Computed values

With HSE06-D3(BJ)//r²SCAN+rVV10 with a ωB97M-V cluster correction, we obtain for the etch step (*O)SiF3 + HF(g) + HF(g) → *OH + HF(g) + SiF4(g) (HF breaking the last Si-O back bond, with a second HF as the proton's relay; once the site has reacted with 2 HF) on F-terminated α-cristobalite SiO2(101) (4.9 F nm⁻²) (1.63 nm² supercell) (remark: r2SCAN+rVV10 missed its lab check on barriers; a lower adsorbed state, with the proton already passed, may exist) an activation barrier (from the adsorbed state) of 1.43 eV. With rev-vdW-DF2//r²SCAN+rVV10, we obtain for the etch step (*Si)(*SiF)2SiF + H2O(g) + H2O(g) → (*Si)(*SiF)2Si(OH) + HF(g) + H2O(g) (H2O replacing F, with a second H2O as the proton's relay) on Si(110), with one F on each top Si atom (1.25 nm² cell) (remark: r2SCAN+rVV10 missed its lab check on barriers; a higher saddle may lie on the way) an activation barrier (from the adsorbed state) of 0.83 eV, a transition-state energy (relative to the separated reactants) of -0.20 eV, a reverse barrier (from the adsorbed products) of 0.09 eV and an overall barrier (largest rise from any state to a later one, desorption included) of 1.21 eV. With rev-vdW-DF2//r²SCAN+rVV10, we obtain for the reaction Ta(NMe2)5 → Ta(NMe2)4* + NMe2* (Ta(NMe2)5 = pentakis(dimethylamido)tantalum) on a-Al2O3 slab with 7.2 surface OH per nm² (1.11 nm² surface unit cell) (remark: r2SCAN+rVV10 missed its lab check on barriers; a higher saddle may lie on the way; a lower path may exist; crowded by its periodic images; includes a rearrangement of the surface; one patch of a glass that a learned potential made; other bonds change too; the slab has a lower form) an activation barrier (from the adsorbed state) of 2.73 eV. Calculations on the reaction SiCl3* + H* → SiCl2* + HCl(g) (elimination from an adsorbed fragment; the group's Cl leaves with the other site's H, and its Si atom bonds to that site) at neighbouring atoms of two dimers in one row (Ge-SiCl3 and Ge-H) on hydrogen-passivated (2×1) reconstruction of the silicon (001) surface, outside the reaction site (surface cell area 2.36 nm²) with RPBE//r²SCAN+rVV10 (remark: not checked against measurements) yield an activation barrier of 2.49 eV and a reverse barrier (from the adsorbed products) of 1.00 eV.